Calculated properties

| Formula | Symmetry | System | Functional | Remark | Result | observed |
|---|---|---|---|---|---|---|
| SnC | P3m1, No. 156 | - | MACE-MPA-0 (machine-learned potential) | - | volume 16.2 Å3/atom | - |
| Mg2STe | P3m1, No. 156 | under uniaxial strain of -3% in the [0001] direction | hybrid DFT (HSE06) | - | softest optical mode frequency at q = 0 (negative if unstable) 32.28 cm-1 | - |
| Bi2O2Te | I4/mmm, No. 139 | -1.6% biaxial strain parallel to (110) | MACE-MPA-0 (machine-learned potential) | - | softest optical mode frequency at q = 0 (negative if unstable) 38.72 cm-1 | - |
| Ba3SrTaNbS9 | P3m1 | - | hybrid DFT (HSE06) | - | ρ 4.306 g/cm^3; mean nearest-neighbour (NN) spacing 2.584 angstrom; unit-cell edge length a 6.958 angstrom; c-axis lattice parameter 9.770 angstrom; first-shell ⟨d⟩ at the S site 2.460 angstrom | - |
| InAlB2N4 | Pm, No. 6 | at the lattice parameters of GaAlB2N4 | evGW@r²SCAN | - | computed direct band gap 4.541 eV | - |
| Ba2FeAg | R3m, No. 160 | - | DFT (PBEsol) | - | E_form 0.25 eV per atom | - |
| TiNbIn | I4mm | on the lattice of HfNbIn | DFT (PBEsol) | - | resistivity–mean free path product in the basal plane 10.19 10⁻¹⁶ Ω m²; ρλ along the c-axis 19.78 10⁻¹⁶ Ω m² | - |
| WZ GaAs | - | [0001], [11-20] shear strain component = +6.75% | HISS | - | computed band-gap energy 1.62 eV | unstrained GaAs (ZnS type, F-43m): band gap 1.35 eV (298 K) |
| LaCu2Ga3 | P6/mmm | - | DFT (r2SCAN) | - | softest optical mode frequency at q = 0 (negative if unstable) 88.01 cm-1 | - |
| Hg2Cd2Se3Te | Pm, No. 6 | +1.5% biaxial strain parallel to (100) | Stillinger-Weber (force field) | - | energy relative to the unstrained structure 3.698 meV per atom; mean biaxial stress (tension positive) 1.328 GPa | - |
| ZrRu2Ge | Fm-3m | - | DFT (r2SCAN) | - | ρ 9.965 g/cm^3; mean nearest-neighbour (NN) spacing 2.706 angstrom; unit-cell edge length a 6.248 angstrom; average of the 8 shortest interatomic distances from the Zr site 2.706 angstrom | - |
| In4GaN5 | R3m, No. 160 | - | DFT (PBEsol) | without LO-TO splitting | top zone-centre optical mode 650 cm-1 | - |
| HfSeH2 | R-3m | - | HSE06+D3 | - | volume 12.6 Å3/atom | - |
| ZrSe | P-6m2 | on the lattice of ZrTe | hybrid DFT (HSE06) | - | electronic DOS in a window of about ±0.2 eV centered on the Fermi energy 0.080 states/eV per atom | - |
| KLiTlTaSe4 | I222, No. 23 | - | DFT (r2SCAN) | - | computed direct band gap 2.353 eV | - |
| Pb7Sn3 | C2/m, No. 12 | -2% biaxial strain parallel to (001) | hybrid DFT (HSE06) | - | computed band-gap energy 0.00 eV | - |
| CsGeSe3 | P-1, No. 2 | at the lattice parameters of CsSnSe3 | DSH | - | computed direct band gap 2.590 eV | - |
| TaNb2Sb3 | Imm2 | at 1.5 GPa | DFT (r2SCAN) | - | volume 21.0 Å3/atom | - |
| LaPd2Au | P4/mmm, No. 123 | - | DFT (PBEsol) | without LO-TO splitting | top zone-centre optical mode 156 cm-1 | - |
| CdHg4Se4Te | Imm2, No. 44 | - | DFT (PBEsol) | - | E_form -0.25 eV per atom | - |
| BeMg3SeTe3 | Cm | - | DD-PBE0 | - | computed direct band gap 3.156 eV | - |
| LuFCl2 | C2/c, No. 15 | under an applied pressure of 16 GPa | BLYP+D3 | - | computed direct band gap 4.572 eV | - |
| Sr2AuBiO6 | C2/m, No. 12 | +1.6% biaxial strain parallel to (010) | DFT (r2SCAN) | - | ε_s 15.0 | - |
| TiTaSi | P4/nmm, No. 129 | - | hybrid DFT (HSE06) | - | electronic DOS in a window of about ±0.2 eV centered on the Fermi energy 0.401 states/eV per atom | - |
| ScCuIn | F-43m, No. 216 | - | MS-PBEl | - | volume 20.5 Å3/atom | - |
| Pb4S2SeTe | I-4m2, No. 119 | under an applied pressure of 1.5 GPa | DFT (PBEsol) | - | volume 27.7 Å3/atom | - |
| Nb4CuAl | I422, No. 97 | - | DFT (r2SCAN) | - | ρ 7.663 g/cm^3; mean nearest-neighbour (NN) spacing 2.644 angstrom; unit-cell edge length a 6.281 angstrom; c-axis lattice parameter 5.077 angstrom; average of the 10 shortest interatomic distances from the Al site 2.665 angstrom | - |
| PtS6F2 | C2/m, No. 12 | - | rVV10 | without LO-TO splitting | top zone-centre optical mode 508 cm-1 | - |
| Sc2CuSi2 | P4/mbm, No. 127 | at the lattice parameters of Sc2AgSi2 | MS0 | - | computed band-gap energy 0.00 eV | - |
| NiAl | P2_13, No. 198 | - | HISS | - | computed band-gap energy 0.00 eV | NiAl (CsCl structure, Pm-3m): band gap 0 eV (metallic, no gap) |
| Hf4PtPd | P4/mmm, No. 123 | - | PET-MAD-S 1.6 (machine-learned potential) | - | volume 19.3 Å3/atom | - |
| Rh | R-3m, No. 166 | - | DFT (r2SCAN) | without LO-TO splitting | top zone-centre optical mode 229 cm-1 | - |